Simulation summary

Crystal & Symmetry & Case & Functional & Remark & Result \\
\hline
φ-Mn$_3$Al$_{10}$ & - & - & MACE-MPA-0 (machine-learned potential) & - & formation energy -0.26 eV atom⁻¹ \\
RhSn$_2$ & - & thin (101)-oriented layer, thickness ≈ 11 Å, Pb substituted for the outermost Sn & r2SCAN & - & work function Φ 4.11 eV \\
WMoGe2 & P-6m2 & (11-20) surface, 11.1 Å film & r2SCAN & - & mean nearest-neighbor separation 2.528 angstrom; separation of the film's two opposite outermost atomic planes 10.47 angstrom; shortest interatomic distance 2.404 angstrom \\
PdNb$_2$Te$_4$Se$_2$ & Cm, monoclinic & - & r2SCAN & - & calculated VBM–CBM gap 0.00 eV \\
Ta$_3$W$_2$Mo$_2$ & P$\bar{1}$, triclinic & - & PBEsol & - & minimum optical phonon frequency ω$_{min}$ at the Γ point (imaginary modes negative) 123.0 cm^-1 \\
(11$\bar{2}$0) ZnAlPS surface & R3m, rhombohedral & 13.4 Å slab & r2SCAN & - & ionization potential 6.06 eV \\
La$_2$RhAgBi$_4$ & P$\bar{4}$m2, tetragonal & neutral bismuth vacancy (site 1 of 3), relative to the pure elements, supercell of 32 atoms & BEEF-vdW & doubtful: it includes the strain energy of another functional's geometry & formation energy 0.94 eV \\
VSiC$_2$ & P3m1, trigonal & - & r²SCAN+D3(BJ) & - & near-Fermi-level density of states (DOS, window half-width ≈ 0.4 eV) 0.354 states/eV per atom \\
CsHg$_2$TlSe$_4$ & I222, orthorhombic & - & PBEsol+D3(BJ) & - & median energy of optical transitions 3.581 eV \\
Ru$_2$Co$_3$NiAl$_6$ & Pmmm, orthorhombic & neutral aluminum vacancy (next to 6 Al, 4 Co, 2 Ni and 2 Ru), 24-atom simulation cell & HSE06 & - & near-Fermi-level density of states (DOS, window half-width ≈ 0.4 eV) 0.277 states/eV per atom \\
(100) In$_3$P$_2$As surface & C2, monoclinic & 6.3 Å slab & HSE06 & - & surface energy per unit area 0.67 J m-2 \\
Pd$_3$Al & I4/mcm, tetragonal & neutral carbon in an interstitial position, 32-atom simulation cell & r²SCAN+SOC & - & near-Fermi-level density of states (DOS, window half-width ≈ 0.4 eV) 0.367 states/eV per atom \\
TiCrCo$_2$ & P4/mmm, tetragonal & neutral cobalt-on-chromium antisite, relative to the pure elements, supercell of 32 atoms & r²SCAN+rVV10 & doubtful: it includes the strain energy of another functional's geometry & formation energy 0.33 eV \\
(110) BaSr$_4$Ca$_8$ surface & C2/m, monoclinic & 15.5 Å slab & PBEsol & - & work function Φ 2.66 eV \\
(11$\bar{2}$0) TiNbMo$_2$N$_4$ surface & P$\bar{6}$m2, hexagonal & 4.3 Å slab & HISS & - & calculated VBM–CBM gap 0.00 eV \\
ScZrRuGa & P4mm & - & OFR2 & doubtful: it includes the strain energy of another functional's geometry & formation energy -0.63 eV atom⁻¹ \\
In$_6$AlSb$_7$ & I$\bar{4}$m2, tetragonal & neutral indium vacancy (site 3 of 3), relative to the pure elements, supercell of 28 atoms & HSE06 & doubtful: it includes the strain energy of another functional's geometry & formation energy 3.38 eV \\
Mn5Si3-type Zr$_5$Si$_3$ & P6$_3$/mcm, hexagonal & iron atom occupying a zirconium lattice site (8-fold site), 1/20 substitution & r2SCAN & - & substitutional energy 1.56 eV \\
chalcopyrite copper gallium ditelluride & I$\bar{4}$2d, tetragonal & iron atom occupying a copper lattice site, 1/8 substitution & r2SCAN & - & a-axis length 6.044 angstrom; c-axis length 12.03 angstrom; average bond length at the dopant site (4 nearest neighbors) 2.595 angstrom; atomic volume change ΔΩ/Ω$_0$ 0.441 % \\
Ca$_5$MgTe$_4$S$_2$ & C2/m, monoclinic & - & LDA & doubtful: it includes the strain energy of another functional's geometry & formation energy -1.69 eV atom⁻¹ \\
Ac$_4$O$_4$BrCl$_3$ & I4mm, tetragonal & - & HSE06 & doubtful: it includes the strain energy of another functional's geometry & formation energy referenced to the P4/nmm phases of AcOBr and AcOCl 5.041 meV per atom \\
BiSbSeTe$_2$ & R3m, rhombohedral & - & PET-OMat-S+D3(BJ) (machine-learned potential) & - & incompressibility 35 GPa \\
LaTiAlGe$_2$ & I$\bar{4}$m2, tetragonal & - & HSE06 & - & near-Fermi-level density of states (DOS, window half-width ≈ 0.4 eV) 0.490 states/eV per atom \\
Pt$_5$Ni & P$\bar{6}$2m, hexagonal & - & PBEsol & - & volume 14.5 Å³/atom \\
(010) Li$_3$SbNi$_2$O$_6$ surface & C2/m, monoclinic & 4.5 Å slab & r2SCAN & - & surface energy per unit area 1.49 J m-2 \\
Ca$_2$HgO$_3$ & Immm, orthorhombic & - & HSE06 & - & calculated VBM–CBM gap 1.79 eV \\
HfNbZn$_2$ & P4/mmm, tetragonal & neutral zinc vacancy, 32-atom simulation cell & r²SCAN+D3(BJ)-ATM+SOC & - & near-Fermi-level density of states (DOS, window half-width ≈ 0.4 eV) 0.628 states/eV per atom \\
(110) Fr$_2$TeS$_2$ surface & Cmc2$_1$, orthorhombic & 19.2 Å slab & PBEsol & - & surface energy per unit area 0.18 J m-2 \\
CsCl-type VRu & - & bismuth atom occupying a ruthenium lattice site, 1/16 substitution & HSE06 & - & substitutional energy 3.07 eV \\
AgInTe4 & P-1 & - & r2SCAN & - & incompressibility 28 GPa \\
(100) CaRhSiN surface & P4/nmm, tetragonal & 5.8 Å slab & PBEsol & - & surface energy per unit area 1.56 J m-2 \\
CsTlZn2Sb2 & P-3m1 & (11-20) surface, 11.3 Å film & PBEsol+U & - & conduction band minimum below the vacuum level 3.07 eV \\